First-principles data

- bare Si(100) p(2×2) surface with tilted dimers, Si atom (in C2H6ClSi; bonded to 2 C and Cl, and to Si of the surface) of reacted SiMe2Cl2 (split into C2H6ClSi (on Si) and Cl (on Si)), coverage 0.85 per nm²: r²SCAN on r²SCAN+rVV10 geometries (remark: other products may be lower) Bader effective charge of silicon in the ground state 2.14 e, q_Bader(Si) with the core hole (hole charge included) 1.07 e, adsorbate Bader electron gain in the core-hole state (overstates charge transfer) 0.84
- α-quartz silicon(IV) oxide [P3_221, No. 154], Ag replacing Si (Ag_{Si}), charge -1, atom: Si with 4 O at 1.59 to 1.64 Å, 3.3 Å from the defect: r2SCAN meta-GGA ground-state partial charge on silicon from Bader analysis 3.21 e, change in Si Bader charge relative to the perfect crystal -0.02 e